Calculated properties

According to r²SCAN+rVV10, the (102) NbF4 surface (I4/mmm, no. 139) has a surface formation energy of 0.41 J/m2.
At the r²SCAN+rVV10 level, the (110) Sr3Ag8TiNb3O13 surface (P-1, no. 2) shows a surface formation energy of 1.24 J/m2.
According to r2SCAN, the (001) surface of Ag2Cd2GaAsTe6 (Cm) (remark: may be polar) has a surface formation energy of 0.26 J/m2.
According to r2SCAN, the (11-23) surface of NbW3 (R-3m) has a surface formation energy of 3.64 J/m2.
According to r²SCAN+rVV10, the (211) HgCd3Se4 surface (P-43m, no. 215) has a surface formation energy of 0.50 J/m2.
At the r²SCAN+U level, the (001) Nb5V4O12 surface (Pmn21, no. 31) shows a surface formation energy of 1.47 J/m2.
At the r2SCAN level, the (01-15) LiDy2NbO6 surface (R3, no. 146) (remark: may be polar) shows a surface formation energy of 1.48 J/m2.
At the r2SCAN level, the (01-11) Sc2H2S surface (P-3m1, no. 164) shows a surface formation energy of 0.91 J/m2.